Simulation summary

At the r2SCAN level, an interstitial oxygen atom (O(i)) in gold [Fm-3m, No. 225] (p(O2) = 1 bar, compound formation neglected) (remark: this method missed its lab check on heats of solution) shows a log₁₀ c_eq (dissolved O atoms per host atom, T = 100 °C) of -20.5, a log₁₀ c_eq (dissolved O atoms per host atom, T = 400 °C) of -13.2 and a log₁₀ c_eq (dissolved O atoms per host atom, T = 800 °C) of -9.8.
According to r2SCAN, an interstitial oxygen atom (O(i)) in platinum [Fm-3m, No. 225] (in equilibrium with H2O and H2 at 1 bar each, compound phases excluded) (remark: this method missed its lab check on heats of solution; run without spin, though r2SCAN would give the crystal moments) has a log₁₀ c_eq (dissolved O atoms per host atom, T = 100 °C) of -52.9, a log₁₀ c_eq (dissolved O atoms per host atom, T = 400 °C) of -30.2 and a log₁₀ c_eq (dissolved O atoms per host atom, T = 800 °C) of -19.5.
At the RPBE on rescaled r2SCAN geometries level, an interstitial oxygen atom (O(i)) in molybdenum [Im-3m, No. 229] (in equilibrium with H2O and H2 at 1 bar each, compound phases excluded) (remark: the same calculation in r2SCAN missed its lab check on heats of solution) shows a log₁₀ c_eq (dissolved O atoms per host atom, T = 100 °C) of -34.2, a log₁₀ c_eq (dissolved O atoms per host atom, T = 400 °C) of -19.2 and a log₁₀ c_eq (dissolved O atoms per host atom, T = 800 °C) of -12.1.
According to RPBE on rescaled r2SCAN geometries, an interstitial oxygen atom (O(i)) in vanadium [Im-3m, No. 229] (in equilibrium with H2O and H2 at 1 bar each, compound phases excluded) (remark: the same calculation in r2SCAN missed its lab check on heats of solution; run without spin, though r2SCAN would give the crystal moments; beyond the dilute limit, so only a formal value) has a log₁₀ c_eq (dissolved O atoms per host atom, T = 100 °C) of 20.3, a log₁₀ c_eq (dissolved O atoms per host atom, T = 400 °C) of 10.5 and a log₁₀ c_eq (dissolved O atoms per host atom, T = 800 °C) of 6.1.
According to PBEsol on rescaled r2SCAN geometries, an interstitial oxygen atom (O(i)) in titanium diboride [P6/mmm, No. 191] (in equilibrium with H2O and H2 at 1 bar each, compound phases excluded) (remark: not checked against measurements) has a log₁₀ c_eq (dissolved O atoms per host atom, T = 100 °C) of -67.9, a log₁₀ c_eq (dissolved O atoms per host atom, T = 400 °C) of -38.7 and a log₁₀ c_eq (dissolved O atoms per host atom, T = 800 °C) of -25.1.
According to PBEsol on rescaled r2SCAN geometries, an interstitial oxygen atom (O(i)) in aluminum [Fm-3m, No. 225] (in equilibrium with H2O and H2 at 1 bar each, compound phases excluded) (remark: the same calculation in r2SCAN missed its lab check on heats of solution; beyond the dilute limit, so only a formal value) has a log₁₀ c_eq (dissolved O atoms per host atom, T = 100 °C) of 11.7, a log₁₀ c_eq (dissolved O atoms per host atom, T = 400 °C) of 5.7 and a log₁₀ c_eq (dissolved O atoms per host atom, T = 800 °C) of 3.0.
At the PBEsol on rescaled r2SCAN geometries level, an interstitial oxygen atom (O(i)) in Ru2Al3 [I4/mmm, No. 139] (p(O2) = 1 bar, compound formation neglected) (remark: not checked against measurements; beyond the dilute limit, so only a formal value) shows a log₁₀ c_eq (dissolved O atoms per host atom, T = 100 °C) of 11.8, a log₁₀ c_eq (dissolved O atoms per host atom, T = 400 °C) of 4.5 and a log₁₀ c_eq (dissolved O atoms per host atom, T = 800 °C) of 1.2.
At the PBEsol on rescaled r2SCAN geometries level, the bound vacancy–oxygen pair in zirconium [P63/mmc, No. 194] (vacancies in thermal equilibrium, H2O and H2 partial pressures of 1 bar each, neglecting compound formation) (remark: not checked against measurements; a site further from the vacancy may bind it more; beyond the dilute limit, so only a formal value) shows a log₁₀ c_eq (dissolved O atoms per host atom, T = 100 °C) of 13.8, a log₁₀ c_eq (dissolved O atoms per host atom, T = 400 °C) of 7.1 and a log₁₀ c_eq (dissolved O atoms per host atom, T = 800 °C) of 4.2.
According to r2SCAN, O trapped at a vacancy in Ru [P63/mmc] (vacancies in equilibrium, under 1 bar of O2, if no compound forms) (remark: not checked against measurements) has a log₁₀ c_eq (dissolved O atoms per host atom, T = 100 °C) of -23.7, a log₁₀ c_eq (dissolved O atoms per host atom, T = 400 °C) of -15.1 and a log₁₀ c_eq (dissolved O atoms per host atom, T = 800 °C) of -11.1.
According to r2SCAN+rVV10 on rescaled r2SCAN geometries, the bound vacancy–oxygen pair in hafnium [P63/mmc, No. 194] (vacancies in thermal equilibrium, O2 partial pressure of 1 bar, neglecting compound formation) (remark: not checked against measurements; a site further from the vacancy may bind it more; beyond the dilute limit, so only a formal value) has a log₁₀ c_eq (dissolved O atoms per host atom, T = 100 °C) of 43.9, a log₁₀ c_eq (dissolved O atoms per host atom, T = 400 °C) of 22.6 and a log₁₀ c_eq (dissolved O atoms per host atom, T = 800 °C) of 12.8.
At the r2SCAN level, an interstitial oxygen atom (O(i)) in trinickel silicide [Pm-3m, No. 221] (p(O2) = 1 bar, compound formation neglected) (remark: not checked against measurements) shows a log₁₀ c_eq (dissolved O atoms per host atom, T = 100 °C) of -18.6, a log₁₀ c_eq (dissolved O atoms per host atom, T = 400 °C) of -12.4 and a log₁₀ c_eq (dissolved O atoms per host atom, T = 800 °C) of -9.5.
At the RPBE on rescaled r2SCAN geometries level, the bound vacancy–oxygen pair in silver [Fm-3m, No. 225] (vacancies in thermal equilibrium, O2 partial pressure of 1 bar, neglecting compound formation) (remark: not checked against measurements) shows a log₁₀ c_eq (dissolved O atoms per host atom, T = 100 °C) of -13.7, a log₁₀ c_eq (dissolved O atoms per host atom, T = 400 °C) of -8.9 and a log₁₀ c_eq (dissolved O atoms per host atom, T = 800 °C) of -6.6.
At the PBEsol on rescaled r2SCAN geometries level, an interstitial oxygen atom (O(i)) in tungsten [Im-3m, No. 229] (in equilibrium with H2O and H2 at 1 bar each, compound phases excluded) (remark: the same calculation in r2SCAN missed its lab check on heats of solution) shows a log₁₀ c_eq (dissolved O atoms per host atom, T = 100 °C) of -44.1, a log₁₀ c_eq (dissolved O atoms per host atom, T = 400 °C) of -25.2 and a log₁₀ c_eq (dissolved O atoms per host atom, T = 800 °C) of -16.3.
At the RPBE on rescaled r2SCAN geometries level, an interstitial oxygen atom (O(i)) in iridium monosilicide [Pnma, No. 62] (in equilibrium with H2O and H2 at 1 bar each, compound phases excluded) (remark: not checked against measurements) shows a log₁₀ c_eq (dissolved O atoms per host atom, T = 100 °C) of -38.9, a log₁₀ c_eq (dissolved O atoms per host atom, T = 400 °C) of -22.5 and a log₁₀ c_eq (dissolved O atoms per host atom, T = 800 °C) of -14.8.
At the r2SCAN+rVV10 on rescaled r2SCAN geometries level, an interstitial oxygen atom (O(i)) in titanium disilicide [Fddd, No. 70] (in equilibrium with H2O and H2 at 1 bar each, compound phases excluded) (remark: not checked against measurements) shows a log₁₀ c_eq (dissolved O atoms per host atom, T = 100 °C) of -17.8, a log₁₀ c_eq (dissolved O atoms per host atom, T = 400 °C) of -10.7 and a log₁₀ c_eq (dissolved O atoms per host atom, T = 800 °C) of -7.3.
According to r2SCAN, an interstitial oxygen atom (O(i)) in rhodium [Fm-3m, No. 225] (in equilibrium with H2O and H2 at 1 bar each, compound phases excluded) (remark: this method missed its lab check on heats of solution) has a log₁₀ c_eq (dissolved O atoms per host atom, T = 100 °C) of -47.5, a log₁₀ c_eq (dissolved O atoms per host atom, T = 400 °C) of -27.3 and a log₁₀ c_eq (dissolved O atoms per host atom, T = 800 °C) of -17.8.
According to RPBE, an interstitial oxygen atom (O(i)) in cobalt [Fm-3m, No. 225] (ferromagnetic host, exposed to H2O and H2 at 1 bar each, provided no compound precipitates) (remark: this method missed its lab check on heats of solution) has a log₁₀ c_eq (dissolved O atoms per host atom, T = 100 °C) of -33.7, a log₁₀ c_eq (dissolved O atoms per host atom, T = 400 °C) of -19.6 and a log₁₀ c_eq (dissolved O atoms per host atom, T = 800 °C) of -12.9.
According to PBEsol on rescaled r2SCAN geometries, interstitial O in RhSi [Pnma] (under 1 bar each of H2O and H2, if no compound forms) (remark: not checked against measurements) has a log₁₀ c_eq (dissolved O atoms per host atom, T = 100 °C) of -39.3, a log₁₀ c_eq (dissolved O atoms per host atom, T = 400 °C) of -22.8 and a log₁₀ c_eq (dissolved O atoms per host atom, T = 800 °C) of -15.1.
At the r2SCAN level, an interstitial oxygen atom (O(i)) in copper dialuminide [I4/mcm, No. 140] (in equilibrium with H2O and H2 at 1 bar each, compound phases excluded) (remark: not checked against measurements; beyond the dilute limit, so only a formal value) shows a log₁₀ c_eq (dissolved O atoms per host atom, T = 100 °C) of 20.8, a log₁₀ c_eq (dissolved O atoms per host atom, T = 400 °C) of 10.4 and a log₁₀ c_eq (dissolved O atoms per host atom, T = 800 °C) of 5.7.